Relaxed structures from a DFT study of NH2NH adsorbed on Ir(111) precovered with 3.1 acac per nm²

They can include metastable forms and reference structures, such as a clean host or a free molecule. Learned potentials proposed many of the starting structures, and made any amorphous part.

A slab (C25H38Ir150N2O10), relaxed in rev-vdW-DF2 with the first 100 atoms held:
225
Lattice="13.643 0 0 -6.8215 11.8152 0 0 0 30" pbc="T T F"
Ir 1.364 0.788 6
Ir 4.093 0.788 6
Ir 6.821 0.788 6
Ir 9.55 0.788 6
Ir 12.279 0.788 6
Ir 0 3.151 6
Ir 2.729 3.151 6
Ir 5.457 3.151 6
Ir 8.186 3.151 6
Ir 10.914 3.151 6
Ir -1.364 5.514 6
Ir 1.364 5.514 6
Ir 4.093 5.514 6
Ir 6.822 5.514 6
Ir 9.55 5.514 6
Ir -2.729 7.877 6
Ir 0 7.877 6
Ir 2.729 7.877 6
Ir 5.457 7.877 6
Ir 8.186 7.877 6
Ir -4.093 10.24 6
Ir -1.364 10.24 6
Ir 1.364 10.24 6
Ir 4.093 10.24 6
Ir 6.822 10.24 6
Ir 0 0 8.228
Ir 2.729 0 8.228
Ir 5.457 0 8.228
Ir 8.186 0 8.228
Ir 10.914 0 8.228
Ir -1.364 2.363 8.228
Ir 1.364 2.363 8.228
Ir 4.093 2.363 8.228
Ir 6.822 2.363 8.228
Ir 9.55 2.363 8.228
Ir -2.729 4.726 8.228
Ir 0 4.726 8.228
Ir 2.729 4.726 8.228
Ir 5.457 4.726 8.228
Ir 8.186 4.726 8.228
Ir -4.093 7.089 8.228
Ir -1.364 7.089 8.228
Ir 1.364 7.089 8.228
Ir 4.093 7.089 8.228
Ir 6.821 7.089 8.228
Ir -5.457 9.452 8.228
Ir -2.729 9.452 8.228
Ir 0 9.452 8.228
Ir 2.729 9.452 8.228
Ir 5.457 9.452 8.228
Ir 0 1.575 10.456
Ir 2.729 1.575 10.456
Ir 5.457 1.575 10.456
Ir 8.186 1.575 10.456
Ir 10.914 1.575 10.456
Ir -1.364 3.938 10.456
Ir 1.364 3.938 10.456
Ir 4.093 3.938 10.456
Ir 6.822 3.938 10.456
Ir 9.55 3.938 10.456
Ir -2.729 6.301 10.456
Ir 0 6.301 10.456
Ir 2.729 6.301 10.456
Ir 5.457 6.301 10.456
Ir 8.186 6.301 10.456
Ir -4.093 8.665 10.456
Ir -1.364 8.665 10.456
Ir 1.364 8.665 10.456
Ir 4.093 8.665 10.456
Ir 6.821 8.665 10.456
Ir -5.457 11.027 10.456
Ir -2.729 11.027 10.456
Ir 0 11.027 10.456
Ir 2.729 11.027 10.456
Ir 5.457 11.027 10.456
Ir 1.364 0.788 12.684
Ir 4.093 0.788 12.684
Ir 6.821 0.788 12.684
Ir 9.55 0.788 12.684
Ir 12.279 0.788 12.684
Ir 0 3.151 12.684
Ir 2.729 3.151 12.684
Ir 5.457 3.151 12.684
Ir 8.186 3.151 12.684
Ir 10.914 3.151 12.684
Ir -1.364 5.514 12.684
Ir 1.364 5.514 12.684
Ir 4.093 5.514 12.684
Ir 6.822 5.514 12.684
Ir 9.55 5.514 12.684
Ir -2.729 7.877 12.684
Ir 0 7.877 12.684
Ir 2.729 7.877 12.684
Ir 5.457 7.877 12.684
Ir 8.186 7.877 12.684
Ir -4.093 10.24 12.684
Ir -1.364 10.24 12.684
Ir 1.364 10.24 12.684
Ir 4.093 10.24 12.684
Ir 6.822 10.24 12.684
Ir 2.743 0.009 14.941
Ir 8.176 0.006 14.891
Ir 10.907 0.002 14.908
Ir 1.36 2.358 14.858
Ir 4.096 2.363 14.896
Ir 6.83 2.38 14.949
Ir 9.552 2.361 14.94
Ir 12.258 2.356 14.883
Ir 0.011 4.732 14.917
Ir 2.729 4.738 14.888
Ir 5.451 4.719 14.919
Ir 10.907 4.732 14.913
Ir -4.085 7.091 14.925
Ir -1.364 7.104 14.902
Ir 1.351 7.099 14.942
Ir 4.077 7.102 14.92
Ir 6.821 7.086 14.904
Ir 2.71 9.446 14.907
Ir 5.453 9.43 14.906
Ir 8.189 9.431 14.917
Ir -2.716 9.459 14.929
Ir -1.356 11.807 14.924
Ir 6.821 11.797 14.857
Ir 8.195 4.737 14.961
Ir 0.004 9.46 14.956
Ir -0.04 1.524 17.023
Ir -1.357 3.908 17.033
Ir 2.723 11.026 17.038
Ir 2.638 1.562 17.119
Ir 5.418 1.576 17.111
Ir 8.186 1.562 17.088
Ir 1.318 3.881 17.089
Ir 4.096 3.948 17.073
Ir 9.59 3.924 17.132
Ir 6.809 3.966 17.129
Ir 0.004 6.258 17.071
Ir 2.731 6.308 17.09
Ir 5.449 6.295 17.081
Ir 8.26 6.32 17.113
Ir -4.096 8.683 17.09
Ir 4.103 8.686 17.109
Ir -5.51 11.02 17.061
Ir 5.478 11.003 17.053
Ir -2.739 11.057 17.116
Ir 10.943 1.552 17.21
Ir -2.657 6.292 17.191
Ir 6.818 8.622 17.244
Ir -1.369 8.697 17.155
Ir 1.377 8.682 17.207
Ir 0.016 11.077 17.246
N 2.202 2.893 18.718
O -0.414 6.216 19.04
C 6.917 0.317 19.148
O 7.98 1.198 19.069
N 3.403 3.628 19.069
C 5.735 6.474 19.14
C -1.743 6.633 19.131
O 8.082 6.715 19.086
C 5.615 1.198 19.19
O 9.51 3.706 19.221
O 6.624 4.209 19.238
O 2.483 6.198 19.219
C 6.93 7.475 19.168
C -1.716 8.194 19.199
O -4.014 8.823 19.163
O 4.004 8.924 19.203
O -2.841 11.278 19.234
C 10.813 1.645 19.347
C 1.634 8.444 19.338
H 1.597 2.681 19.528
H 3.145 4.523 19.525
H 10.291 0.71 19.619
H 4.042 3.054 19.631
H 4.867 6.914 19.65
H 5.499 11.265 19.719
C 4.485 0.497 19.765
H 5.877 2.109 19.756
C 6.111 5.205 19.806
C 1.768 7.04 19.841
H -0.863 8.467 19.836
C -2.942 8.714 19.802
C 12.193 1.626 19.945
C 9.973 2.761 19.887
H 0.825 8.92 19.898
C 2.927 8.997 19.852
H 0.202 0.251 20.208
O -0.823 2.656 20.223
H -2.149 4.852 20.227
H 7.69 9.211 20.214
C 12.752 0.267 20.319
C -2.401 5.916 20.295
H -3.493 6.05 20.296
C 6.933 8.432 20.351
H 1.256 10.857 20.403
C 0.261 11.304 20.407
H 5.947 8.899 20.459
H -0.502 10.519 20.489
H 2.805 0.802 21.082
C 3.902 0.888 21.102
H 0.963 5.609 21.203
H -1.979 6.293 21.248
C 1.322 6.647 21.221
H 3.389 10.573 21.24
H 7.012 0.151 21.294
C 5.892 5.083 21.291
H 7.178 7.876 21.279
C -3.015 9.031 21.271
C 3.069 9.519 21.262
H 12.507 0.094 21.385
H 4.204 1.898 21.414
C 9.684 2.771 21.36
H 4.852 5.343 21.549
H -3.85 9.713 21.471
H 8.996 3.588 21.608
H 6.133 4.072 21.645
H 0.518 7.299 21.586
H -2.072 9.463 21.634
H 9.247 1.805 21.654
H 6.536 5.813 21.811
H -3.184 8.095 21.829
H 3.871 8.958 21.771
H 2.143 9.437 21.842
H 4.272 0.19 21.872
H 10.63 2.901 21.913
H 2.173 6.717 21.924

A slab (C25H38Ir150N2O10), relaxed in rev-vdW-DF2 with the first 100 atoms held:
225
Lattice="13.643 0 0 -6.8215 11.8152 0 0 0 30" pbc="T T F"
Ir 1.364 0.788 6
Ir 4.093 0.788 6
Ir 6.821 0.788 6
Ir 9.55 0.788 6
Ir 12.279 0.788 6
Ir 0 3.151 6
Ir 2.729 3.151 6
Ir 5.457 3.151 6
Ir 8.186 3.151 6
Ir 10.914 3.151 6
Ir -1.364 5.514 6
Ir 1.364 5.514 6
Ir 4.093 5.514 6
Ir 6.822 5.514 6
Ir 9.55 5.514 6
Ir -2.729 7.877 6
Ir 0 7.877 6
Ir 2.729 7.877 6
Ir 5.457 7.877 6
Ir 8.186 7.877 6
Ir -4.093 10.24 6
Ir -1.364 10.24 6
Ir 1.364 10.24 6
Ir 4.093 10.24 6
Ir 6.822 10.24 6
Ir 0 0 8.228
Ir 2.729 0 8.228
Ir 5.457 0 8.228
Ir 8.186 0 8.228
Ir 10.914 0 8.228
Ir -1.364 2.363 8.228
Ir 1.364 2.363 8.228
Ir 4.093 2.363 8.228
Ir 6.822 2.363 8.228
Ir 9.55 2.363 8.228
Ir -2.729 4.726 8.228
Ir 0 4.726 8.228
Ir 2.729 4.726 8.228
Ir 5.457 4.726 8.228
Ir 8.186 4.726 8.228
Ir -4.093 7.089 8.228
Ir -1.364 7.089 8.228
Ir 1.364 7.089 8.228
Ir 4.093 7.089 8.228
Ir 6.821 7.089 8.228
Ir -5.457 9.452 8.228
Ir -2.729 9.452 8.228
Ir 0 9.452 8.228
Ir 2.729 9.452 8.228
Ir 5.457 9.452 8.228
Ir 0 1.575 10.456
Ir 2.729 1.575 10.456
Ir 5.457 1.575 10.456
Ir 8.186 1.575 10.456
Ir 10.914 1.575 10.456
Ir -1.364 3.938 10.456
Ir 1.364 3.938 10.456
Ir 4.093 3.938 10.456
Ir 6.822 3.938 10.456
Ir 9.55 3.938 10.456
Ir -2.729 6.301 10.456
Ir 0 6.301 10.456
Ir 2.729 6.301 10.456
Ir 5.457 6.301 10.456
Ir 8.186 6.301 10.456
Ir -4.093 8.665 10.456
Ir -1.364 8.665 10.456
Ir 1.364 8.665 10.456
Ir 4.093 8.665 10.456
Ir 6.821 8.665 10.456
Ir -5.457 11.027 10.456
Ir -2.729 11.027 10.456
Ir 0 11.027 10.456
Ir 2.729 11.027 10.456
Ir 5.457 11.027 10.456
Ir 1.364 0.788 12.684
Ir 4.093 0.788 12.684
Ir 6.821 0.788 12.684
Ir 9.55 0.788 12.684
Ir 12.279 0.788 12.684
Ir 0 3.151 12.684
Ir 2.729 3.151 12.684
Ir 5.457 3.151 12.684
Ir 8.186 3.151 12.684
Ir 10.914 3.151 12.684
Ir -1.364 5.514 12.684
Ir 1.364 5.514 12.684
Ir 4.093 5.514 12.684
Ir 6.822 5.514 12.684
Ir 9.55 5.514 12.684
Ir -2.729 7.877 12.684
Ir 0 7.877 12.684
Ir 2.729 7.877 12.684
Ir 5.457 7.877 12.684
Ir 8.186 7.877 12.684
Ir -4.093 10.24 12.684
Ir -1.364 10.24 12.684
Ir 1.364 10.24 12.684
Ir 4.093 10.24 12.684
Ir 6.822 10.24 12.684
Ir 2.726 0.004 14.945
Ir 8.179 0.034 14.915
Ir 10.918 0.011 14.897
Ir 1.358 2.364 14.879
Ir 4.095 2.359 14.877
Ir 6.81 2.362 14.917
Ir 9.544 2.375 14.936
Ir 12.28 2.357 14.901
Ir 0.033 4.74 14.928
Ir 5.457 4.745 14.905
Ir 8.182 4.723 14.896
Ir 10.91 4.721 14.89
Ir 2.739 4.757 14.891
Ir -1.352 7.095 14.916
Ir 1.37 7.099 14.927
Ir 4.096 7.1 14.897
Ir 6.818 7.075 14.948
Ir 9.536 7.078 14.883
Ir -2.732 9.447 14.922
Ir -0.013 9.446 14.909
Ir 8.172 9.436 14.944
Ir 2.714 9.454 14.897
Ir 5.463 9.463 14.923
Ir -1.384 11.809 14.899
Ir 6.817 11.808 14.933
Ir 4.126 3.947 17.028
Ir -1.34 3.963 17.043
Ir -2.726 6.303 17.043
Ir -0.005 11.048 17.049
Ir 2.695 11.029 17.036
Ir 5.443 1.526 17.09
Ir -0.007 1.571 17.085
Ir 2.688 1.59 17.117
Ir 10.919 1.571 17.134
Ir 1.363 3.936 17.124
Ir 6.816 3.925 17.085
Ir 9.632 3.952 17.093
Ir 5.461 6.25 17.11
Ir 0.035 6.279 17.12
Ir -4.083 8.598 17.07
Ir 6.831 8.633 17.142
Ir 1.364 8.684 17.107
Ir 4.089 8.704 17.075
Ir -5.462 11.021 17.116
Ir 5.454 11.032 17.116
Ir 8.17 1.561 17.153
Ir 8.228 6.236 17.235
Ir 2.779 6.367 17.211
Ir -1.367 8.652 17.2
Ir -2.759 11.018 17.164
N 2.312 2.943 18.708
N 3.547 3.617 19.018
C 7.147 4.141 19.138
O 9.526 4.396 19.09
C 8.353 5.131 19.15
O 4.913 6.127 19.116
C 4.09 8.35 19.116
C 3.718 6.847 19.157
O 6.51 8.605 19.248
O -5.379 10.847 19.244
C 11.165 1.582 19.296
O -0.072 1.688 19.292
O 7.989 1.864 19.278
O -0.151 6.252 19.268
C -1.16 8.447 19.333
O 1.184 9.009 19.257
O 5.124 11.118 19.281
C -2.999 11.185 19.279
O 5.086 1.403 19.466
H 1.733 2.657 19.513
H 4.235 2.992 19.473
H 3.421 4.498 19.525
C -1.19 2.232 19.578
H 6.289 4.621 19.633
H 3.31 8.944 19.607
H -2.147 10.589 19.633
C 11.128 0.172 19.695
H 10.336 2.157 19.723
C 0.036 9.238 19.736
C 4.101 0.714 19.845
C 7.5 2.88 19.83
C -0.889 7.081 19.849
C 5.392 8.566 19.805
C -4.276 10.614 19.791
H -2.045 8.818 19.864
H 2.229 5.577 20.217
H 9.223 6.799 20.165
H -2.108 4.043 20.269
H -0.307 4.059 20.282
C 8.376 6.112 20.306
H 7.448 6.694 20.34
C 2.849 6.476 20.366
H 0.02 11.283 20.373
H 9.168 0.264 20.518
C -1.202 3.448 20.454
H 2.137 7.286 20.567
H -4.309 8.709 20.721
C -0.034 10.277 20.829
C 3.314 11.617 20.762
H 2.244 1.04 20.925
H 3.205 10.532 20.851
C -4.308 9.767 21.033
C 3.329 1.169 21.064
H -2.439 6.261 21.06
C -1.442 6.713 21.2
H 3.558 2.211 21.325
C 7.338 2.812 21.325
H 8.512 5.576 21.268
H 3.492 6.332 21.256
C 5.417 8.676 21.311
H -0.949 10.203 21.432
H -1.22 3.111 21.51
H 0.844 10.169 21.483
H 6.417 3.32 21.643
H 5.888 9.632 21.587
H -5.249 9.936 21.575
H 10.469 0.22 21.729
H 7.342 1.772 21.677
H -0.8 5.97 21.692
H 6.034 7.861 21.721
H 4.413 8.624 21.747
H -3.445 9.939 21.691
H 8.185 3.349 21.79
H -1.561 7.596 21.843
H 3.621 0.539 21.922

A slab (C25H38Ir150N2O10), relaxed in rev-vdW-DF2 with the first 100 atoms held:
225
Lattice="13.643 0 0 -6.8215 11.8152 0 0 0 30" pbc="T T F"
Ir 1.364 0.788 6
Ir 4.093 0.788 6
Ir 6.821 0.788 6
Ir 9.55 0.788 6
Ir 12.279 0.788 6
Ir 0 3.151 6
Ir 2.729 3.151 6
Ir 5.457 3.151 6
Ir 8.186 3.151 6
Ir 10.914 3.151 6
Ir -1.364 5.514 6
Ir 1.364 5.514 6
Ir 4.093 5.514 6
Ir 6.822 5.514 6
Ir 9.55 5.514 6
Ir -2.729 7.877 6
Ir 0 7.877 6
Ir 2.729 7.877 6
Ir 5.457 7.877 6
Ir 8.186 7.877 6
Ir -4.093 10.24 6
Ir -1.364 10.24 6
Ir 1.364 10.24 6
Ir 4.093 10.24 6
Ir 6.822 10.24 6
Ir 0 0 8.228
Ir 2.729 0 8.228
Ir 5.457 0 8.228
Ir 8.186 0 8.228
Ir 10.914 0 8.228
Ir -1.364 2.363 8.228
Ir 1.364 2.363 8.228
Ir 4.093 2.363 8.228
Ir 6.822 2.363 8.228
Ir 9.55 2.363 8.228
Ir -2.729 4.726 8.228
Ir 0 4.726 8.228
Ir 2.729 4.726 8.228
Ir 5.457 4.726 8.228
Ir 8.186 4.726 8.228
Ir -4.093 7.089 8.228
Ir -1.364 7.089 8.228
Ir 1.364 7.089 8.228
Ir 4.093 7.089 8.228
Ir 6.821 7.089 8.228
Ir -5.457 9.452 8.228
Ir -2.729 9.452 8.228
Ir 0 9.452 8.228
Ir 2.729 9.452 8.228
Ir 5.457 9.452 8.228
Ir 0 1.575 10.456
Ir 2.729 1.575 10.456
Ir 5.457 1.575 10.456
Ir 8.186 1.575 10.456
Ir 10.914 1.575 10.456
Ir -1.364 3.938 10.456
Ir 1.364 3.938 10.456
Ir 4.093 3.938 10.456
Ir 6.822 3.938 10.456
Ir 9.55 3.938 10.456
Ir -2.729 6.301 10.456
Ir 0 6.301 10.456
Ir 2.729 6.301 10.456
Ir 5.457 6.301 10.456
Ir 8.186 6.301 10.456
Ir -4.093 8.665 10.456
Ir -1.364 8.665 10.456
Ir 1.364 8.665 10.456
Ir 4.093 8.665 10.456
Ir 6.821 8.665 10.456
Ir -5.457 11.027 10.456
Ir -2.729 11.027 10.456
Ir 0 11.027 10.456
Ir 2.729 11.027 10.456
Ir 5.457 11.027 10.456
Ir 1.364 0.788 12.684
Ir 4.093 0.788 12.684
Ir 6.821 0.788 12.684
Ir 9.55 0.788 12.684
Ir 12.279 0.788 12.684
Ir 0 3.151 12.684
Ir 2.729 3.151 12.684
Ir 5.457 3.151 12.684
Ir 8.186 3.151 12.684
Ir 10.914 3.151 12.684
Ir -1.364 5.514 12.684
Ir 1.364 5.514 12.684
Ir 4.093 5.514 12.684
Ir 6.822 5.514 12.684
Ir 9.55 5.514 12.684
Ir -2.729 7.877 12.684
Ir 0 7.877 12.684
Ir 2.729 7.877 12.684
Ir 5.457 7.877 12.684
Ir 8.186 7.877 12.684
Ir -4.093 10.24 12.684
Ir -1.364 10.24 12.684
Ir 1.364 10.24 12.684
Ir 4.093 10.24 12.684
Ir 6.822 10.24 12.684
Ir 2.729 0.024 14.912
Ir 5.468 0.01 14.894
Ir 10.904 -0.001 14.946
Ir 1.355 2.353 14.881
Ir 4.105 2.362 14.896
Ir 6.832 2.377 14.94
Ir 9.549 2.352 14.912
Ir 12.283 2.351 14.893
Ir -2.723 4.736 14.88
Ir 0.031 4.731 14.919
Ir 2.732 4.74 14.887
Ir 5.461 4.728 14.906
Ir 8.184 4.741 14.919
Ir -4.094 7.101 14.913
Ir -1.363 7.104 14.895
Ir 1.346 7.096 14.945
Ir 4.072 7.109 14.917
Ir 6.817 7.091 14.896
Ir 5.452 9.444 14.933
Ir 8.176 9.439 14.92
Ir -2.723 9.453 14.897
Ir 1.35 11.814 14.906
Ir 6.808 11.804 14.906
Ir 0 9.454 14.959
Ir 2.71 9.466 14.951
Ir -1.365 3.94 17.01
Ir 4.123 3.956 17.036
Ir -2.743 11.05 17.036
Ir 2.682 1.538 17.142
Ir 5.451 1.585 17.091
Ir 10.919 1.608 17.117
Ir 1.348 3.884 17.111
Ir 9.578 3.927 17.057
Ir 6.849 3.955 17.125
Ir -0.009 6.249 17.099
Ir -2.689 6.279 17.145
Ir 2.724 6.298 17.095
Ir 5.454 6.287 17.073
Ir 8.262 6.301 17.098
Ir -4.098 8.688 17.09
Ir 4.09 8.657 17.108
Ir -5.449 11.011 17.058
Ir 5.472 10.984 17.112
Ir 2.717 11.063 17.106
Ir -0.025 1.52 17.171
Ir 8.205 1.567 17.204
Ir 1.354 8.647 17.194
Ir 6.827 8.595 17.228
Ir -1.391 8.687 17.163
Ir -0.05 11.044 17.154
N 2.334 2.937 18.716
N 3.554 3.637 19.041
C 8.298 0.62 19.144
O -0.577 6.092 19.077
C 5.724 6.443 19.132
C -1.877 6.597 19.099
O 8.081 6.7 19.072
O 2.511 11.519 19.085
O 5.339 1.511 19.205
O 6.634 4.191 19.245
O 2.472 6.213 19.241
C 6.924 7.44 19.158
C -1.744 8.156 19.199
O -3.997 8.935 19.184
O 3.96 8.877 19.2
O 5.558 10.98 19.242
C 0.137 11.577 19.209
C -0.141 1.293 19.285
O 11.24 2.099 19.279
C 1.598 8.457 19.331
H 4.212 3.009 19.534
H 3.329 4.518 19.534
H 1.814 2.707 19.571
H 4.862 6.896 19.64
C -1.233 2.204 19.726
C 5.895 0.542 19.807
H 0.774 1.559 19.833
C 6.093 5.178 19.803
C 1.753 7.061 19.846
H -0.87 8.363 19.83
C -2.92 8.764 19.805
C 2.885 9.039 19.828
H 0.351 10.703 19.84
C 6.276 11.796 19.849
H 10.79 4.866 19.939
H 0.781 8.933 19.888
H 9.402 2.127 20.235
C -2.733 5.933 20.165
H 9.903 6.373 20.182
C 8.459 1.578 20.317
H 7.638 2.307 20.34
H -0.594 4.154 20.262
H 7.7 9.12 20.255
C 6.918 8.362 20.36
H 5.938 8.842 20.447
C -0.93 3.231 20.778
C 5.469 0.362 21.238
H -2.259 6.039 21.163
C 1.284 6.692 21.225
C 2.997 9.628 21.209
H 3.623 10.528 21.155
H 4.386 0.169 21.282
H 8.468 1.001 21.265
H -1.833 3.48 21.349
C 5.854 5.054 21.286
H 1.074 5.615 21.271
H 7.127 7.778 21.279
C -2.945 9.093 21.274
H -5.896 11.326 21.322
C 6.661 11.515 21.277
H -0.132 2.895 21.456
H 0.381 7.249 21.505
H -3.65 9.91 21.48
H 5.981 4.015 21.62
H 4.854 5.429 21.555
H 2.015 9.889 21.622
H -1.946 9.343 21.653
H 6.135 10.638 21.668
H -0.813 11.363 21.735
H 5.66 1.299 21.786
H 6.585 5.688 21.816
H -3.295 8.198 21.816
H 13.277 0.575 21.913
H 3.485 8.902 21.884
H 2.074 6.927 21.962

A slab (C25H38Ir150N2O10), relaxed in rev-vdW-DF2 with the first 100 atoms held:
225
Lattice="13.643 0 0 -6.8215 11.8152 0 0 0 30" pbc="T T F"
Ir 1.364 0.788 6
Ir 4.093 0.788 6
Ir 6.821 0.788 6
Ir 9.55 0.788 6
Ir 12.279 0.788 6
Ir 0 3.151 6
Ir 2.729 3.151 6
Ir 5.457 3.151 6
Ir 8.186 3.151 6
Ir 10.914 3.151 6
Ir -1.364 5.514 6
Ir 1.364 5.514 6
Ir 4.093 5.514 6
Ir 6.822 5.514 6
Ir 9.55 5.514 6
Ir -2.729 7.877 6
Ir 0 7.877 6
Ir 2.729 7.877 6
Ir 5.457 7.877 6
Ir 8.186 7.877 6
Ir -4.093 10.24 6
Ir -1.364 10.24 6
Ir 1.364 10.24 6
Ir 4.093 10.24 6
Ir 6.822 10.24 6
Ir 0 0 8.228
Ir 2.729 0 8.228
Ir 5.457 0 8.228
Ir 8.186 0 8.228
Ir 10.914 0 8.228
Ir -1.364 2.363 8.228
Ir 1.364 2.363 8.228
Ir 4.093 2.363 8.228
Ir 6.822 2.363 8.228
Ir 9.55 2.363 8.228
Ir -2.729 4.726 8.228
Ir 0 4.726 8.228
Ir 2.729 4.726 8.228
Ir 5.457 4.726 8.228
Ir 8.186 4.726 8.228
Ir -4.093 7.089 8.228
Ir -1.364 7.089 8.228
Ir 1.364 7.089 8.228
Ir 4.093 7.089 8.228
Ir 6.821 7.089 8.228
Ir -5.457 9.452 8.228
Ir -2.729 9.452 8.228
Ir 0 9.452 8.228
Ir 2.729 9.452 8.228
Ir 5.457 9.452 8.228
Ir 0 1.575 10.456
Ir 2.729 1.575 10.456
Ir 5.457 1.575 10.456
Ir 8.186 1.575 10.456
Ir 10.914 1.575 10.456
Ir -1.364 3.938 10.456
Ir 1.364 3.938 10.456
Ir 4.093 3.938 10.456
Ir 6.822 3.938 10.456
Ir 9.55 3.938 10.456
Ir -2.729 6.301 10.456
Ir 0 6.301 10.456
Ir 2.729 6.301 10.456
Ir 5.457 6.301 10.456
Ir 8.186 6.301 10.456
Ir -4.093 8.665 10.456
Ir -1.364 8.665 10.456
Ir 1.364 8.665 10.456
Ir 4.093 8.665 10.456
Ir 6.821 8.665 10.456
Ir -5.457 11.027 10.456
Ir -2.729 11.027 10.456
Ir 0 11.027 10.456
Ir 2.729 11.027 10.456
Ir 5.457 11.027 10.456
Ir 1.364 0.788 12.684
Ir 4.093 0.788 12.684
Ir 6.821 0.788 12.684
Ir 9.55 0.788 12.684
Ir 12.279 0.788 12.684
Ir 0 3.151 12.684
Ir 2.729 3.151 12.684
Ir 5.457 3.151 12.684
Ir 8.186 3.151 12.684
Ir 10.914 3.151 12.684
Ir -1.364 5.514 12.684
Ir 1.364 5.514 12.684
Ir 4.093 5.514 12.684
Ir 6.822 5.514 12.684
Ir 9.55 5.514 12.684
Ir -2.729 7.877 12.684
Ir 0 7.877 12.684
Ir 2.729 7.877 12.684
Ir 5.457 7.877 12.684
Ir 8.186 7.877 12.684
Ir -4.093 10.24 12.684
Ir -1.364 10.24 12.684
Ir 1.364 10.24 12.684
Ir 4.093 10.24 12.684
Ir 6.822 10.24 12.684
Ir 2.712 0.004 14.913
Ir 5.464 0.017 14.899
Ir 8.176 0.022 14.933
Ir 10.903 -0.001 14.901
Ir 1.367 2.369 14.909
Ir 4.087 2.358 14.934
Ir 6.821 2.382 14.934
Ir 9.548 2.36 14.91
Ir 12.263 2.353 14.886
Ir -2.726 4.743 14.891
Ir 0.015 4.718 14.914
Ir 2.723 4.719 14.891
Ir 5.438 4.719 14.902
Ir 8.184 4.757 14.939
Ir -4.08 7.104 14.926
Ir -1.365 7.094 14.885
Ir 1.344 7.089 14.918
Ir 4.107 7.113 14.937
Ir 6.81 7.084 14.921
Ir 2.706 9.443 14.939
Ir 8.178 9.45 14.896
Ir -2.74 9.456 14.889
Ir 0.002 9.475 14.916
Ir 5.445 9.47 14.929
Ir 6.815 11.806 14.899
Ir 0.001 1.571 17.037
Ir 2.741 6.331 17.03
Ir -2.721 11.037 17.03
Ir 2.708 1.515 17.137
Ir 5.47 1.574 17.15
Ir 8.202 1.618 17.118
Ir -1.382 3.883 17.051
Ir 4.056 3.894 17.073
Ir 9.609 3.941 17.073
Ir 6.851 3.989 17.104
Ir 0.01 6.227 17.077
Ir 8.249 6.327 17.119
Ir 1.331 8.64 17.127
Ir 6.809 8.646 17.081
Ir -4.031 8.693 17.079
Ir -1.365 8.679 17.083
Ir 4.081 8.671 17.134
Ir 0.005 11.041 17.112
Ir 2.721 11.03 17.098
Ir 5.516 11.059 17.084
Ir 10.925 1.539 17.238
Ir -2.674 6.301 17.198
Ir 5.447 6.267 17.152
Ir -5.451 10.964 17.213
Ir 1.367 3.938 17.293
O -0.51 6.013 19.041
O 3.626 3.98 19.133
N 6.621 4.403 19.098
N 5.69 5.521 19.148
C -1.712 6.696 19.129
C -1.391 8.221 19.117
C 7.13 8.862 19.123
O -4.145 9.205 19.067
C -5.341 9.899 19.138
C 3.062 11.247 19.145
O 5.418 11.548 19.071
C 11.06 0.46 19.151
O 8.06 1.923 19.242
C 2.361 4.461 19.219
O 2.539 1.524 19.319
C 5.67 1.556 19.278
C 1.231 3.504 19.349
O 8.171 6.679 19.255
O 1.013 8.598 19.25
O 3.946 8.973 19.26
O -0.307 11.106 19.259
H 7.516 4.773 19.449
H 4.764 5.086 19.39
H 2.942 6.529 19.631
H -2.205 8.764 19.618
H 6.265 9.302 19.637
C 5.681 0.135 19.712
H 4.826 2.087 19.735
H 2.184 11.667 19.66
C 6.957 2.091 19.825
H 0.349 3.937 19.834
C 7.598 7.652 19.816
C -0.103 8.481 19.81
C 3.485 9.992 19.827
C 1.719 2.264 19.913
H 5.966 6.209 19.856
C 2.283 5.737 20.03
H 11.937 2.156 20.147
H -2.798 5.13 20.141
H 1.259 6.115 20.074
C 11.099 1.459 20.297
H 10.165 2.033 20.344
C -2.529 6.185 20.303
C -5.403 10.803 20.344
H -6.352 11.354 20.342
H -4.568 11.5 20.315
H -3.445 6.773 20.422
H -2.556 10.609 20.606
C -1.98 11.507 20.877
H 2.632 5.485 21.053
H 4.16 0.483 21.206
H -1.929 6.253 21.231
H 11.248 0.93 21.261
C 7.014 2.486 21.279
C 7.483 7.565 21.318
C -0.087 8.495 21.316
C 3.459 9.948 21.33
H -5.334 10.207 21.276
H 0.328 1.7 21.434
C 1.382 2.015 21.359
H 7.873 3.146 21.46
H 6.083 2.977 21.59
H 7.541 6.522 21.663
H 0.202 7.486 21.661
H 6.564 8.048 21.679
H -1.075 8.725 21.731
H 3.408 8.912 21.689
H 0.663 9.206 21.688
H 4.399 10.402 21.692
H 2.63 10.543 21.736
H -1.307 11.238 21.71
H 2.016 1.24 21.803
H 8.336 8.111 21.758
H 7.152 1.577 21.895
H 1.48 2.954 21.927
